First-principles data

Within revPBE, KRbSn2O3 in R-3m is found to have a conduction-band effective mass of 0.34 m₀.

LuBiV2O8 in I-4 was studied in PBEsol (remark: doubtful), where its conduction-band effective mass equals 2.51 m₀.

Within PBEsol, Sc2AlGaN4 in Cm is found to have a conduction-band effective mass of 0.40 m₀.

Within rev-vdW-DF2, a nanosheet of Hf2ZrS2Se4 in Cm (1 layer) (remark: doubtful) is found to have a conduction-band effective mass of 0.34 m₀.

H4MgCdO4 in C2/m was studied in PBEsol+D3(BJ), where its conduction-band effective mass equals 0.35 m₀.

SnGeSi2O8 in P-1 was studied in WC, where its conduction-band effective mass equals 0.32 m₀.

Within PBEsol, Si3GeCSn in P1 (remark: doubtful: the gap is so narrow that the bands may be inverted) is found to have a conduction-band effective mass of 0.22 m₀.

Within LDA, a nanosheet of 1T-SnSe2 in P-3m1 (1 layer) is found to have a conduction-band effective mass of 0.29 m₀.

Within LDA, a nanosheet of PtS2 in P-3m1 (1 layer) is found to have a conduction-band effective mass of 0.36 m₀.

Within PBEsol, Zn2SiGeN4 in Pc is found to have a conduction-band effective mass of 0.27 m₀.

Within GLLB-SC, Cd6TeSSe4 in Cm is found to have a conduction-band effective mass of 0.10 m₀.

Pb3O4 in P42/mbc was studied in r2SCAN, where its conduction-band effective mass equals 0.39 m₀.

Within r2SCAN+D3(BJ), WMoSe4 in C2/m (remark: doubtful) is found to have a conduction-band effective mass of 0.57 m₀.

Within RPBE+D3, a nanosheet of SiS2 in P42/nmc (1 layer) is found to have a conduction-band effective mass of 0.29 m₀.

Within LDA, Pb2HfTiO6 in I4/m (remark: doubtful) is found to have a conduction-band effective mass of 0.88 m₀.

Tl3NS3 in R3m was studied in PBE (remark: doubtful: the gap is so narrow that the bands may be inverted), where its conduction-band effective mass equals 0.70 m₀.